{"formula": "reaction NiCl2* + Si* → NiCl* + SiCl* on Ni/Si-terminated NiSi(111) precovered with 2.6 Si per nm²", "case": "1.16 nm² cell", "xc": "rev-vdW-DF2", "remark": "this method missed its lab check on clean surfaces' barriers; it may split as it lands", "activation barrier with respect to the separately adsorbed reactants [eV]": 0.44}
{"formula": "SiGe (F-43m) at a substitutional S doping level of 7.3×10²⁰ cm⁻³ (Si-site dopant fraction x = 3.12%)", "case": "ordered alloy, periodic array of neutral dopants, at the undoped r2SCAN lattice, site symmetry -43m, no spin-orbit coupling", "xc": "TASK on r2SCAN geometries", "remark": "not checked against measurements; another form is close in energy, and other methods may prefer it; its carriers are neither clearly free nor bound", "energy separation of the L valley from the lowest conduction band minimum in the undoped crystal [eV]": 0.541}
{"formula": "gaseous NiHCl2I", "xc": "ωB97X-D3(BJ)", "remark": "spin-contaminated; a species has a lower, rearranged form", "permanent electric dipole moment (μ) [D]": 0.80}
{"formula": "non-crystalline Ga-Zn oxide of metal composition Ga:Zn = 1:1", "case": "Zn atom (neighbours O at 1.94, 1.95 and 2.13 Å; H at 1.64 Å; nearest metal Ga at 2.99 Å; 1.64 Å from the defect) at interstitial H (charge -1; as H on metal; nearest metals Zn at 1.6 Å, Zn at 1.6 Å, Ga at 2.7 Å, Ga at 3.0 Å and Ga at 3.4 Å)", "xc": "LAK on r2SCAN geometries", "remark": "such values missed their lab check; a learned potential made the glass; usually not the lowest form at this charge; includes a lasting rearrangement of the glass", "⁶⁷Zn quadrupolar coupling constant C_Q [MHz]": 19.0, "electric-field-gradient (EFG) asymmetry η": 0.69}
{"formula": "interstitial O near the interface of HfO2 on GaN(0001)", "case": "1.0 Å into the amorphous HfO2 from interface 1, the Ga face, (0001), of GaN against HfO2, bonded to 2 Ga + 1 N at charge +2, bonded to 1 Ga + 2 Hf at charge -2", "xc": "HSE06", "remark": "one site in one model; a metastable level; the defect moves or rebonds away from this site; its depth differs with its charge; this method missed its lab check", "defect transition level (+1/0) above E_V of GaN [eV]": 0.47, "trap depth below the GaN conduction band edge, +1/0 transition [eV]": 2.74, "Fermi level above the amorphous HfO2 VBM at which charge states +1 and 0 have equal formation energy [eV]": 1.47, "(+1/0) charge transition level below the CBM of amorphous HfO2 [eV]": 4.09}
{"formula": "non-crystalline In-Ga oxide of metal composition In:Ga = 2:1", "case": "O atom (bonded to 3 In; 3.93 Å from the defect) at an O vacancy holding one H (charge +1; as H on metal; the missing O was bonded to 1 In and 2 Ga; nearest metals Ga at 1.9 Å, Ga at 2.5 Å, In at 2.6 Å, In at 2.9 Å and Ga at 3.6 Å)", "xc": "HSE06 on r2SCAN geometries", "remark": "such values missed their lab check; a learned potential made the glass", "¹⁷O QCC (C_Q) [MHz]": 4.22}
{"formula": "amorphous oxide with a metal composition of In:Ga:Zn = 3:2:1", "case": "Ga atom (bonded to 5 O; 3.22 Å from the defect) at an O vacancy holding one H (charge -1; as H on metal; the missing O was bonded to 1 In, 1 Ga and 2 Zn; nearest metals Ga at 1.8 Å, Zn at 2.1 Å, In at 2.4 Å, Zn at 2.7 Å and Ga at 3.2 Å)", "xc": "HSE06 on r2SCAN geometries", "remark": "such values missed their lab check; a learned potential made the glass; it may ionize in a larger cell; metals trap two of the electrons, and in HSE06 such forms are almost never as stable as charge +1; the sign means little, as η is near 1", "C_Q (e²qQ/h) of ⁷¹Ga [MHz]": -7.9}
{"formula": "reaction SiCl* + H* → HCl* + Si* on Si/Ti-terminated Ti5Si3(0001)", "xc": "r2SCAN+rVV10//rev-vdW-DF2", "remark": "the same calculation in rev-vdW-DF2 missed its lab check; run without spin, with rev-vdW-DF2's change with spin added; the program warned about an electronic state; only an estimate, as no saddle converged", "activation barrier with respect to the separately adsorbed reactants [eV]": 2.34}
{"formula": "H-adsorbed cubic TaN(100) (θ = 7.8 H/nm², initially adsorbate-free surface)", "case": "0.77 nm² cell", "xc": "r2SCAN+rVV10", "remark": "a rebuilt layer, which a real surface needn't reach; r2SCAN+rVV10's magnetism here may be an artefact; the starting surface has a lower form", "average Bader atomic charge before the modification, for lifted surface N bonded to 2 of the added H [e]": -1.78, "final mean Bader charge on lifted surface N with 2 bonds to added H [e]": -1.35, "average pre-modification N–Ta bond distance over the unbroken backbonds of lifted surface N coordinated to 2 added H [Å]": 2.277, "mean bond length after surface treatment for the retained back bonds to tantalum of a lifted surface nitrogen atom binding 2 added H [Å]": 2.171}
{"formula": "Li substituted at the W position in non-crystalline WSi2", "case": "mean over sites", "xc": "PBEsol on r2SCAN geometries", "remark": "not checked against measurements; a learned potential made the glass", "ΔE_sub, reference: bulk Li, bulk W [eV]": 0.75}
{"formula": "amorphous oxide with a metal composition of In:Ga:Zn = 1:2:1", "case": "Ga atom (with a share of the trapped electrons; neighbours O at 1.95, 2.01 and 2.14 Å; nearest metal Zn at 2.51 Å; 1.68 Å from the defect) at an O vacancy (charge 0; the missing O was bonded to 1 In, 1 Ga and 1 Zn; nearest metals Ga at 1.7 Å, Zn at 1.7 Å, In at 2.9 Å, Ga at 3.1 Å and Ga at 3.2 Å)", "xc": "LAK on r2SCAN geometries", "remark": "such values missed their lab check; a learned potential made the glass; includes a lasting rearrangement of the glass", "C_Q (e²qQ/h) of ⁷¹Ga [MHz]": -34.8, "electric-field-gradient (EFG) asymmetry η": 0.71}
{"formula": "argutite (germanium(IV) oxide)", "case": "complex formed by an arsenic-on-germanium substitution and an antimony-on-germanium substitution (As_Ge–Sb_Ge), charge 0, atom: As with 6 O at 1.91 to 2.14 Å, part of the defect", "xc": "r²SCAN", "net Bader charge on As in the ground state [e]": 1.94}
{"formula": "copper (Cu)", "sg": "Fm-3m", "case": "ordered alloy with Ge substituting for 1 of 16 Cu atoms, neutral Cu15Ge cell of symmetry Im-3m, in tension along [110], other stresses relaxed", "xc": "r²SCAN", "strain energy at 1% tensile strain [meV/atom]": 0.5, "strain energy at 2.5% tensile strain [meV/atom]": 2.8, "strain energy at 5% tensile strain [meV/atom]": 9.6, "strain energy at 6.2% tensile strain [meV/atom]": 13.6, "strain energy at 7.5% tensile strain [meV/atom]": 17.8, "strain energy at 8.1% tensile strain [meV/atom]": 19.8}
{"formula": "InN (P63mc) with S on 2.78% of the N sites (8.9×10²⁰ cm⁻³)", "case": "periodic array of neutral dopants, at the undoped r2SCAN lattice, no spin-orbit coupling", "xc": "LAK on r2SCAN geometries", "remark": "the same calculation in HSE06 missed its lab check", "calculated change in E_g with doping (host-like valence edge to host-like conduction edge) [eV]": 0.036}
{"formula": "hexagonal gallium mononitride", "case": "complex formed by a calcium-on-gallium substitution and an indium-on-gallium substitution (Ca_Ga–In_Ga), charge +1, spin 1, about Cs symmetry, nucleus: Ga with 4 N at 1.93 to 1.95 Å, 4.67 Å from the atom with the most spin, mean of 2 alike", "xc": "PBEsol on HSE06 geometries", "remark": "the sign means little, as η is near 1", "e²qQ/h for ⁶⁹Ga [MHz]": 2.59}
{"formula": "Si dangling bond back-bonded to two Si and one O near the HfO2/Si(001) interface", "case": "0.4 Å into the Si from interface 1, the upper (001) face of Si against HfO2, total charge 0, reaction: Si-F + H2O → Si-OH + HF", "xc": "RPBE", "remark": "one path at one site in one model; an end point may not be fully relaxed; not checked against measurements", "ΔE = E_final − E_initial [eV]": 0.50}
{"formula": "heavily C-doped Si3Ge (P-4m2) with 1.56% substitution on the Ge sublattice (1.9×10²⁰ cm⁻³)", "case": "ordered alloy, periodic array of neutral dopants, at the undoped r2SCAN lattice, no spin-orbit coupling", "xc": "LAK on r2SCAN geometries", "remark": "not checked against measurements", "doping-induced valence band edge shift (aligned at the host cores) [eV]": -0.003, "Bloch character retained by the valence band edge [%]": 98, "VBM weight on C [%]": 0.3, "host-core-aligned shift of the conduction band minimum (CBM) with doping [eV]": 0.000, "remaining spectral weight at the bottom of the conduction band [%]": 98, "C character of the CBM [%]": 0.6}
{"formula": "the reaction Cu(P(CH3)3)(acac)* → Cu(CH3C(O)CHC(CH2)O)(P(CH3)3)* + H* on Al-terminated θ-CuAl2(001) precovered with 16.4 H per nm²", "case": "1.83 nm² cell, acac: acetylacetonate", "xc": "harmonic transition-state theory on r2SCAN+rVV10//rev-vdW-DF2", "remark": "the same calculation in rev-vdW-DF2 missed its lab check on clean surfaces' barriers; the surface itself rearranges; a bond is so stretched that an adsorbate may be little more than its pieces; the layer rearranges into a higher form than its reference, and a lower one may exist; an adsorbed state may be short-lived; it may split as it lands; may include a further rebuilding of the surface; a lower path, on which other bonds change too, may exist; may be too fast, as any rise to the separated fragments isn't counted", "log10(k_f/s⁻¹) at 200 °C": -7.0, "log10(k_f/s⁻¹) at 300 °C": -3.5, "log10(k_f/s⁻¹) at 400 °C": -1.0}
{"formula": "4H-carborundum", "sg": "P63mc", "case": "complex formed by carbon on the silicon site and a fluorine-on-carbon substitution (C_Si–F_C), 4H polytype, charge +2, spin 1/2, on the hexagonal site of Si and the quasi-cubic site of C, about Cs symmetry, nucleus: Si with 4 C at 1.89 to 1.97 Å, 3.16 Å from the atom with the most spin", "xc": "HSE06", "remark": "the isotropic part lacks core polarization", "²⁹Si a_iso [MHz]": -122, "²⁹Si dipolar hyperfine coupling T (A∥ = a_iso + 2T) [MHz]": -5.35}
{"formula": "reaction Mo(CH2CHCH2)(Cp)* → Mo(Cp)* + CH2CHCH2* on Mo(111)", "xc": "harmonic transition-state theory on rev-vdW-DF2", "remark": "this method missed its lab check on barriers; an adsorbate's ring lies on the surface, and has nearly left its metal; the barrier may be too low, as DFT didn't follow the whole path", "log10(k_f/s⁻¹) at 200 °C": 10.5, "log10(k_f/s⁻¹) at 300 °C": 11.0, "log10(k_f/s⁻¹) at 400 °C": 11.3}
{"formula": "monoclinic zirconium(IV) oxide", "sg": "P21/c", "case": "complex formed by a fluorine-on-oxygen substitution and fluorine at an interstitial site (F_O–F_i), charge +1, spin 1/2, on the O site with 3 Zr at a mean 2.09 Å, about C1 symmetry, nucleus: F with 1 O at 2.09 Å, 3 Zr at 2.18 to 2.63 Å and 1 F at 2.24 Å, part of the defect, 2.09 Å from the atom with the most spin", "xc": "DD-PBE0 on HSE06 geometries", "isotropic ¹⁹F hyperfine coupling constant [MHz]": 256, "¹⁹F dipolar hyperfine coupling T (A∥ = A_iso + 2T) [MHz]": 265, "integrated spin magnetization in the atom's Voronoi volume [electrons]": 0.131}
{"formula": "Si", "sg": "Fd-3m", "case": "Sb on Si's site at the Frank partial of vacancy type, Burgers vector 1/3⟨111⟩, line along ⟨110⟩, fault plane (111), core structure: 5/7 ring, with every atom fourfold, one defect per 15.4 Å of line", "xc": "HSE06 on r2SCAN geometries", "remark": "the same calculation in r2SCAN missed its lab check", "binding energy to the dislocation (positive = attractive) at a Fermi level 0.17 eV above the VBM [eV]": 0.46, "binding energy to the dislocation (positive = attractive) at a Fermi level 0.92 eV above the VBM [eV]": 0.47}
{"formula": "amorphous Ga-Zn oxide (Ga:Zn = 5:1)", "case": "Ga atom (bonded to 5 O; to 4 O without the defect; 2.42 Å from the defect) at interstitial H (charge -1; as a hydroxyl; nearest metals Ga at 2.3 Å, Ga at 2.4 Å, Ga at 2.4 Å, Zn at 2.7 Å and Ga at 3.1 Å)", "xc": "LAK on r2SCAN geometries", "remark": "such values missed their lab check; a learned potential made the glass; metals trap two of the electrons; includes a lasting rearrangement of the glass", "C_Q (e²qQ/h) of ⁷¹Ga [MHz]": -17.5}
{"formula": "bulk GaF3 crystal", "sg": "R-3c", "case": "etch reaction GaF3(s) + Hdmae(g) → GaF2(dmae)(g) + HF(g) (dmae = 2-dimethylaminoethoxide)", "xc": "RPBE//r2SCAN+rVV10", "remark": "only r2SCAN+rVV10 has a lab check's verdict", "net reaction energy per atom removed [eV]": 0.50}